Task: estimate the HSE06 on r2SCAN geometries result for an O atom (bonded to 3 In and 1 Ga; 3.76 Å from the defect) at interstitial H (charge -1; as H on metal; nearest metals In at 1.8 Å, In at 2.0 Å, Ga at 3.2 Å, Zn at 3.3 Å and Ga at 3.5 Å) in amorphous In-Ga-Zn oxide (In:Ga:Zn = 3:1:1) (remark: such values missed their lab check; a learned potential made the glass; usually not the lowest form at this charge).
Answer: NQCC C_Q for ¹⁷O -2.58 MHz

Task: estimate the r2SCAN with semicore states result for an O atom (bonded to 3 In at 2.04 to 2.15 Å) in a-InGaO (In:Ga = 1:1) (quenched sample no. 6, free of defects) (remark: such values missed their lab check; a learned potential made the glass).
Answer: NQCC C_Q for ¹⁷O 3.18 MHz

Q: What does HSE06 on r2SCAN geometries give for an O atom (bonded to 4 In; 2.87 Å from the defect) at an O vacancy holding two H (charge 0; as two H on metals; the missing O was bonded to 1 In, 2 Ga and 1 Zn; nearest metals Ga at 1.7 Å, Zn at 1.8 Å, In at 2.2 Å, Ga at 3.1 Å and In at 3.7 Å) in amorphous multicomponent oxide with In, Ga and Zn cations in a mole ratio of 2:1:1 (remark: such values missed their lab check; a learned potential made the glass)?
A: The NQCC C_Q for ¹⁷O is -1.21 MHz.

Task: estimate the LAK on r2SCAN geometries result for an O atom (bonded to 2 In and 2 Zn at 1.97 to 2.17 Å) in amorphous In-Ga-Zn oxide (In:Ga:Zn = 1:1:2) (defect-free, quenched sample 7) (remark: such values missed their lab check; a learned potential made the glass; the sign means little, as η is near 1).
Answer: NQCC C_Q for ¹⁷O -1.53 MHz

Task: estimate the DFT (r2SCAN) result for an O atom (bonded to 3 In; 3.58 Å from the defect) at an O vacancy (charge 0; the missing O was bonded to 4 In; nearest metals In at 1.8 Å, In at 1.9 Å, In at 2.2 Å, In at 2.9 Å and In at 3.5 Å) in a-In₂O₃ (remark: such values missed their lab check; a learned potential made the glass; it may ionize in a larger cell).
Answer: NQCC C_Q for ¹⁷O 5.15 MHz and asymmetry parameter η of the electric field gradient tensor 0.28

Task: estimate the DFT (r2SCAN) result for an O atom (bonded to 1 In, 1 Ga and 1 Zn; 3.43 Å from the defect) at interstitial H (charge -1; as H on metal; nearest metals In at 1.8 Å, In at 2.2 Å, Ga at 2.7 Å, Zn at 2.8 Å and Ga at 2.9 Å) in amorphous multicomponent oxide with In, Ga and Zn cations in a mole ratio of 2:1:2 (remark: such values missed their lab check; a learned potential made the glass; usually not the lowest form at this charge).
Answer: NQCC C_Q for ¹⁷O 3.65 MHz and asymmetry parameter η of the electric field gradient tensor 0.84

Task: estimate the LAK on r2SCAN geometries result for an O atom (bonded to 4 In; 3.39 Å from the defect) at an O vacancy (charge 0; the missing O was bonded to 4 In; nearest metals In at 1.5 Å, In at 2.2 Å, In at 2.2 Å, In at 2.5 Å and In at 3.7 Å) in a-InGaO (In:Ga = 3:1) (remark: such values missed their lab check; a learned potential made the glass).
Answer: NQCC C_Q for ¹⁷O -1.76 MHz

Task: estimate the r2SCAN with semicore states result for an O atom (bonded to 3 In and 1 Zn at 2.15 to 2.33 Å) in amorphous multicomponent oxide with In, Ga and Zn cations in a mole ratio of 5:1:6 (quenched sample no. 5, free of defects) (remark: such values missed their lab check; a learned potential made the glass).
Answer: NQCC C_Q for ¹⁷O 3.52 MHz

Task: estimate the HSE06 on r2SCAN geometries result for an O atom (bonded to 4 Zn; 2.64 Å from the defect) at interstitial H (charge -1; as H on metal; nearest metals Zn at 1.7 Å, Zn at 1.8 Å, Zn at 1.9 Å, Ga at 3.5 Å and In at 3.5 Å) in amorphous multicomponent oxide with In, Ga and Zn cations in a mole ratio of 2:1:3 (remark: such values missed their lab check; a learned potential made the glass; usually not the lowest form at this charge; includes a lasting rearrangement of the glass).
Answer: NQCC C_Q for ¹⁷O 2.30 MHz

Task: estimate the DFT (r2SCAN) result for an O atom (bonded to 1 In and 3 Zn; 3.77 Å from the defect) at an O vacancy (charge +2; the missing O was bonded to 2 In and 2 Zn; nearest metals Zn at 2.2 Å, Zn at 2.2 Å, Ga at 2.7 Å, In at 2.8 Å and In at 2.9 Å) in amorphous multicomponent oxide with In, Ga and Zn cations in a mole ratio of 1:1:4 (remark: such values missed their lab check; a learned potential made the glass).
Answer: NQCC C_Q for ¹⁷O 2.81 MHz and asymmetry parameter η of the electric field gradient tensor 0.24

Q: What does HSE06 on r2SCAN geometries give for an O atom (bonded to 4 In; 3.64 Å from the defect) at an O vacancy holding two H (charge 0; as two H on metals; the missing O was bonded to 2 Ga; nearest metals Ga at 1.7 Å, Ga at 1.9 Å, Ga at 2.6 Å, In at 3.4 Å and In at 3.5 Å) in a-InGaO (In:Ga = 1:2) (remark: such values missed their lab check; a learned potential made the glass; includes a lasting rearrangement of the glass)?
A: The NQCC C_Q for ¹⁷O is -3.07 MHz.

Task: estimate the LAK on r2SCAN geometries result for an O atom (bonded to 1 Ga and 3 Zn; 3.20 Å from the defect) at interstitial H (charge +1; as a hydroxyl; nearest metals Ga at 2.5 Å, Zn at 2.6 Å, Zn at 2.7 Å, Ga at 2.8 Å and Zn at 3.0 Å) in a-GaZnO (Ga:Zn = 1:2) (remark: such values missed their lab check; a learned potential made the glass; includes a lasting rearrangement of the glass).
Answer: NQCC C_Q for ¹⁷O -2.46 MHz

Task: estimate the DFT (r2SCAN) result for an O atom (bonded to 1 Ga and 2 Zn; 2.85 Å from the defect) at interstitial H (charge +1; as a hydroxyl; nearest metals Zn at 2.4 Å, Ga at 2.4 Å, Ga at 2.5 Å, Zn at 2.6 Å and Ga at 2.7 Å) in a-GaZnO (Ga:Zn = 2:1) (remark: such values missed their lab check; a learned potential made the glass; the sign means little, as η is near 1).
Answer: NQCC C_Q for ¹⁷O 4.24 MHz and asymmetry parameter η of the electric field gradient tensor 0.90

Q: What does r2SCAN with semicore states give for an O atom (bonded to 2 Ga and 1 Zn at 1.79 to 2.02 Å) in amorphous multicomponent oxide with In, Ga and Zn cations in a mole ratio of 1:2:1 (quenched sample no. 8, free of defects) (remark: such values missed their lab check; a learned potential made the glass)?
A: The NQCC C_Q for ¹⁷O is -5.16 MHz.

Task: estimate the HSE06 on r2SCAN geometries result for an O atom (bonded to 3 Ga; to 2 Ga without the defect; 3.92 Å from the defect) at interstitial H (charge -1; as a hydroxyl; nearest metals Ga at 2.2 Å, Ga at 2.3 Å, Ga at 2.3 Å, Ga at 2.6 Å and Ga at 2.7 Å) in a-InGaO (In:Ga = 1:5) (remark: such values missed their lab check; a learned potential made the glass; metals trap two of the electrons, and in HSE06 such forms are almost never as stable as charge +1; includes a lasting rearrangement of the glass).
Answer: NQCC C_Q for ¹⁷O 5.85 MHz

Q: What does HSE06 on r2SCAN geometries give for an O atom (neighbours Ga at 1.82 Å (which has 4 O), Ga at 1.84 Å (5 O), Ga at 2.34 Å (4 O); 2.8 Å from the defect) at an O vacancy (charge 0; the missing O was bonded to 3 Ga; nearest metals Ga at 1.7 Å, Ga at 1.7 Å, Ga at 2.1 Å, Ga at 3.1 Å and Ga at 3.2 Å) in a-Ga₂O₃ (remark: such values missed their lab check; a learned potential made the glass; the sign means little, as η is near 1)?
A: The NQCC C_Q for ¹⁷O is 4.75 MHz and the asymmetry parameter η of the electric field gradient tensor is 0.89.

Task: estimate the r2SCAN with semicore states result for an O atom (bonded to 4 In at 2.08 to 2.43 Å) in amorphous In-Ga-Zn oxide (In:Ga:Zn = 2:3:1) (defect-free, quenched sample 5) (remark: such values missed their lab check; a learned potential made the glass).
Answer: NQCC C_Q for ¹⁷O 2.79 MHz

Q: What does LAK on r2SCAN geometries give for an O atom (bonded to 2 In and 2 Zn at 1.98 to 2.15 Å) in amorphous In-Zn oxide (In:Zn = 2:1) (defect-free, quenched sample 4) (remark: such values missed their lab check; a learned potential made the glass)?
A: The NQCC C_Q for ¹⁷O is -1.65 MHz.

Q: What does DFT (r2SCAN) give for an O atom (bonded to 2 Ga and 1 Zn; 3.24 Å from the defect) at interstitial H (charge -1; as H on metal; nearest metals Zn at 1.7 Å, Zn at 1.7 Å, Ga at 2.6 Å, Ga at 3.0 Å and Zn at 3.6 Å) in amorphous In-Ga-Zn oxide (In:Ga:Zn = 1:3:2) (remark: such values missed their lab check; a learned potential made the glass; usually not the lowest form at this charge)?
A: The NQCC C_Q for ¹⁷O is 6.17 MHz and the asymmetry parameter η of the electric field gradient tensor is 0.39.

Q: What does DFT (r2SCAN) give for an O atom (bonded to 1 In and 3 Zn; 3.05 Å from the defect) at two interstitial H from a split H2 (charge 0; as one H on metal and a hydroxyl; the metals nearest to either H are Zn at 1.7 Å, Zn at 1.7 Å, Zn at 2.3 Å, Ga at 2.4 Å and Ga at 2.6 Å) in amorphous InGaZnO₄ with a low mass density of 5.53 g cm⁻³ (remark: such values missed their lab check; a learned potential made the glass)?
A: The NQCC C_Q for ¹⁷O is 2.65 MHz and the asymmetry parameter η of the electric field gradient tensor is 0.21.

Q: What does r2SCAN with semicore states give for an O atom (bonded to 4 In at 2.07 to 2.30 Å) in amorphous multicomponent oxide with In, Ga and Zn cations in a mole ratio of 10:1:1 (quenched sample no. 5, free of defects) (remark: such values missed their lab check; a learned potential made the glass)?
A: The NQCC C_Q for ¹⁷O is -2.64 MHz.

Q: What does r2SCAN with semicore states give for an O atom (bonded to 4 In at 2.07 to 2.46 Å) in amorphous multicomponent oxide with In, Ga and Zn cations in a mole ratio of 5:1:3 (quenched sample no. 5, free of defects) (remark: such values missed their lab check; a learned potential made the glass)?
A: The NQCC C_Q for ¹⁷O is 1.97 MHz.

Task: estimate the LAK on r2SCAN geometries result for an O atom (bonded to 2 In and 1 Ga; 2.35 Å from the defect) at interstitial H (charge -1; as a hydroxyl; nearest metals Ga at 2.4 Å, Ga at 2.5 Å, In at 2.6 Å, In at 2.9 Å and Ga at 3.3 Å) in amorphous multicomponent oxide with In, Ga and Zn cations in a mole ratio of 3:2:1 (remark: such values missed their lab check; a learned potential made the glass; metals trap two of the electrons, and in HSE06 such forms are almost never as stable as charge +1).
Answer: NQCC C_Q for ¹⁷O -4.25 MHz

Task: estimate the DFT (r2SCAN) result for an O atom (bonded to 4 In; 3.01 Å from the defect) at an O vacancy holding two H (charge 0; as two H on metals; the missing O was bonded to 3 In; nearest metals In at 2.0 Å, In at 2.1 Å, In at 2.2 Å, In at 3.3 Å and Zn at 3.3 Å) in a-InZnO (In:Zn = 5:1) (remark: such values missed their lab check; a learned potential made the glass).
Answer: NQCC C_Q for ¹⁷O 1.85 MHz and asymmetry parameter η of the electric field gradient tensor 0.76

Q: What does r2SCAN with semicore states give for an O atom (bonded to 2 In and 2 Ga at 1.91 to 2.30 Å) in a-InGaO (In:Ga = 2:1) (quenched sample no. 8, free of defects) (remark: such values missed their lab check; a learned potential made the glass)?
A: The NQCC C_Q for ¹⁷O is 3.34 MHz.

Task: estimate the HSE06 on r2SCAN geometries result for an O atom (bonded to 1 Ga and 2 Zn; to 1 Ga and 3 Zn without the defect; 3.72 Å from the defect) at an O vacancy holding two H (charge 0; as two H on metals; the missing O was bonded to 4 Zn; nearest metals Zn at 1.6 Å, Zn at 2.1 Å, Zn at 2.1 Å, Zn at 2.7 Å and Zn at 3.5 Å) in a-GaZnO (Ga:Zn = 1:5) (remark: such values missed their lab check; a learned potential made the glass; includes a lasting rearrangement of the glass).
Answer: NQCC C_Q for ¹⁷O 3.32 MHz

Q: What does HSE06 on r2SCAN geometries give for an O atom (bonded to 2 Ga and 1 Zn; to 3 Ga and 1 Zn without the defect; 2.68 Å from the defect) at an O vacancy (charge 0; the missing O was bonded to 1 In, 1 Ga and 1 Zn; nearest metals In at 2.3 Å, Zn at 2.3 Å, Ga at 2.6 Å, Ga at 2.6 Å and Zn at 3.2 Å) in amorphous multicomponent oxide with In, Ga and Zn cations in a mole ratio of 1:4:1 (remark: such values missed their lab check; a learned potential made the glass; it may ionize in a larger cell; includes a lasting rearrangement of the glass)?
A: The NQCC C_Q for ¹⁷O is 5.37 MHz.

Task: estimate the LAK on r2SCAN geometries result for an O atom (bonded to 4 Zn; 3.07 Å from the defect) at an O vacancy holding two H (charge 0; as two H on metals; the missing O was bonded to 4 Zn; nearest metals Zn at 1.7 Å, Zn at 2.0 Å, Zn at 2.5 Å, Zn at 3.1 Å and Zn at 3.4 Å) in amorphous In-Zn oxide (In:Zn = 1:3) (remark: such values missed their lab check; a learned potential made the glass; includes a lasting rearrangement of the glass).
Answer: NQCC C_Q for ¹⁷O 1.46 MHz

Task: estimate the HSE06 on r2SCAN geometries result for an O atom (bonded to 1 In and 2 Zn; 3.69 Å from the defect) at an O vacancy (charge +2; the missing O was bonded to 4 Zn; nearest metals Zn at 2.4 Å, Zn at 2.8 Å, Zn at 3.0 Å, Zn at 3.1 Å and Ga at 3.6 Å) in amorphous multicomponent oxide with In, Ga and Zn cations in a mole ratio of 1:3:6 (remark: such values missed their lab check; a learned potential made the glass; includes a lasting rearrangement of the glass).
Answer: NQCC C_Q for ¹⁷O 5.34 MHz

Task: estimate the DFT (r2SCAN) result for an O atom (bonded to 4 Zn; 3.41 Å from the defect) at an O vacancy (charge 0; the missing O was bonded to 2 In and 2 Zn; nearest metals Zn at 1.7 Å, In at 2.1 Å, In at 2.1 Å, Zn at 2.7 Å and Zn at 3.3 Å) in a-InZnO (In:Zn = 1:2) (remark: such values missed their lab check; a learned potential made the glass; it may ionize in a larger cell; the sign means little, as η is near 1).
Answer: NQCC C_Q for ¹⁷O -3.20 MHz and asymmetry parameter η of the electric field gradient tensor 0.90

Q: What does LAK on r2SCAN geometries give for an O atom (bonded to 4 Zn; 3.36 Å from the defect) at an O vacancy with one H 4.0 Å away (charge -1; as H on metal; the missing O was bonded to 4 Zn; the metals nearest to the vacant site are In at 1.9 Å, Zn at 2.0 Å, Zn at 2.0 Å, Zn at 2.0 Å and In at 3.2 Å) in a-InZnO (In:Zn = 1:5) (remark: such values missed their lab check; a learned potential made the glass; it may ionize in a larger cell; metals trap two of the electrons, and in HSE06 such forms are almost never as stable as charge +1)?
A: The NQCC C_Q for ¹⁷O is -2.00 MHz.

Task: estimate the HSE06 on r2SCAN geometries result for an O atom (neighbours Ga at 1.81 Å (which has 4 O), Zn at 1.89 Å (4 O), Ga at 1.90 Å (3 O); 2.96 Å from the defect) at an O vacancy (charge 0; the missing O was bonded to 1 Ga and 2 Zn; nearest metals Ga at 1.5 Å, Zn at 1.8 Å, Zn at 2.1 Å, Ga at 2.8 Å and Ga at 3.3 Å) in a-GaZnO (Ga:Zn = 1:1) (remark: such values missed their lab check; a learned potential made the glass).
Answer: NQCC C_Q for ¹⁷O 5.52 MHz and asymmetry parameter η of the electric field gradient tensor 0.52